Formula & Space group & Case & Method & Result & measured \\
\hline
FePd & R-3m & - & DFT-PBE & mean density of states in a window of roughly ±0.2 eV centred on EF 0.911 states/eV per atom; average Fermi velocity 3.727 10⁵ m/s; spin polarisation of the electronic states near the Fermi level -69.12 %; highest spin moment of any atom 2.918 μ_B & FePd (CuAu (L1_0) type, ordered, P4/mmm): ordered moment = 2.9 μB (for Fe, extrapolated to 0 K, neutron diffraction and magnetization) \\
hexagonal ReTaSe4 & P-6m2, #187 & at a pressure of 2 GPa & DFT-PBE & mean density of states in a window of roughly ±0.2 eV centred on EF 0.760 states/eV per atom & - \\
trigonal SnVS2Se2 & P3m1, #156 & (0001)-plane biaxial strain: +1.6%, cell clamped out of plane & DFT (LDA) & mean density of states in a window of roughly ±0.2 eV centred on EF 0.465 states/eV per atom; spin polarisation of the electronic states near the Fermi level 77.71 %; highest spin moment of any atom 1.126 μ_B; strain-induced change in total energy 5.335 meV atom⁻¹; average in-plane stress (tensile positive) 2.356 GPa & - \\
hcp Ru & P63/mmc & - & DFT-r2SCAN & mean density of states in a window of roughly ±0.2 eV centred on EF 0.798 states/eV per atom; average Fermi velocity 6.642 10⁵ m/s; total energy with respect to the face-centered cubic phase -117.0 meV atom⁻¹ & - \\